Calculated properties

At the r²SCAN level, elpasolite Rb2NaGdF6 shows a spin splitting between the valence band edges of 0.89 eV and a conduction band edge splitting ΔEc between spin channels of 0.21 eV.
According to r²SCAN+rVV10, C36H34N2NiO6 [P-1] has a spin splitting between the valence band edges of 0.00 eV and a conduction band edge splitting ΔEc between spin channels of 0.00 eV.
According to r²SCAN+rVV10, Ag2PuI6 [R3] has a spin splitting between the valence band edges of 0.10 eV and a conduction band edge splitting ΔEc between spin channels of 1.67 eV.
According to r²SCAN, CmSiBO5 [P31] has a spin splitting between the valence band edges of 0.04 eV and a conduction band edge splitting ΔEc between spin channels of 0.02 eV.
According to r²SCAN+U, TlLa2NiO6 [P21/c] has a spin splitting between the valence band edges of 0.72 eV and a conduction band edge splitting ΔEc between spin channels of 1.15 eV.
According to r²SCAN+rVV10, C16H34Cu2N8O2PtS4 [P-1] has a spin splitting between the valence band edges of 0.39 eV and a conduction band edge splitting ΔEc between spin channels of 0.24 eV.
According to r²SCAN+U+rVV10, RbCaCoCl5 [C2/c] has a spin splitting between the valence band edges of 0.18 eV and a conduction band edge splitting ΔEc between spin channels of 1.57 eV.
At the r²SCAN+U level, KUPuBr6 [P-31c] shows a spin splitting between the valence band edges of 4.05 eV and a conduction band edge splitting ΔEc between spin channels of 0.59 eV.
At the r²SCAN+U level, RbNpO2(NO3)3 [R-3c] shows a spin splitting between the valence band edges of 0.57 eV and a conduction band edge splitting ΔEc between spin channels of 0.52 eV.
At the r²SCAN+rVV10 level, Rb3AcU2Te6 [C2/m] shows a spin splitting between the valence band edges of 1.51 eV and a conduction band edge splitting ΔEc between spin channels of 0.29 eV.
At the r²SCAN+U level, CrV2O7 [Pa-3] shows a spin splitting between the valence band edges of 0.62 eV and a conduction band edge splitting ΔEc between spin channels of 1.27 eV.
According to r²SCAN+rVV10, C22H18CuN2O18Yb2 [P-1] has a spin splitting between the valence band edges of 0.34 eV and a conduction band edge splitting ΔEc between spin channels of 1.58 eV.
At the r²SCAN+U+rVV10 level, Cs3MnCl7 [P4/mbm] shows a spin splitting between the valence band edges of 0.01 eV and a conduction band edge splitting ΔEc between spin channels of 1.69 eV.
According to r²SCAN+U, Li4Co3Mn(PO4)4 [Pm] has a spin splitting between the valence band edges of 0.49 eV and a conduction band edge splitting ΔEc between spin channels of 0.06 eV.
At the r²SCAN level, Ce3AlS6 [Cmc21] shows a spin splitting between the valence band edges of 1.54 eV and a conduction band edge splitting ΔEc between spin channels of 0.40 eV.
At the r²SCAN+U+rVV10 level, Rb2CrBr2Cl2 [Cmce] shows a spin splitting between the valence band edges of 2.09 eV and a conduction band edge splitting ΔEc between spin channels of 1.98 eV.
According to r²SCAN, Na2YbMoO4(PO4) [Ibca] has a spin splitting between the valence band edges of 0.35 eV and a conduction band edge splitting ΔEc between spin channels of 3.14 eV.
At the r²SCAN+U level, K2PuBr2Cl4 [C2/m] shows a spin splitting between the valence band edges of 0.38 eV and a conduction band edge splitting ΔEc between spin channels of 1.09 eV.
According to r²SCAN+rVV10, Rb2HgUCl6 [P21/m] has a spin splitting between the valence band edges of 0.96 eV and a conduction band edge splitting ΔEc between spin channels of 0.81 eV.
According to r²SCAN, Na4Cr3VSe8 [R-3m] has a spin splitting between the valence band edges of 0.18 eV and a conduction band edge splitting ΔEc between spin channels of 1.10 eV.
According to r²SCAN, Ag3F4 [I-42d] has a spin splitting between the valence band edges of 0.22 eV and a conduction band edge splitting ΔEc between spin channels of 0.95 eV.
According to r²SCAN, cubic KYb3F10 has a spin splitting between the valence band edges of 0.96 eV and a conduction band edge splitting ΔEc between spin channels of 5.22 eV.
According to r²SCAN+U, FrCe2Br8 [P-1] has a spin splitting between the valence band edges of 0.54 eV and a conduction band edge splitting ΔEc between spin channels of 1.63 eV.
At the r²SCAN+U level, MgMn6Nb4O18 [P3] shows a spin splitting between the valence band edges of 0.12 eV and a conduction band edge splitting ΔEc between spin channels of 1.11 eV.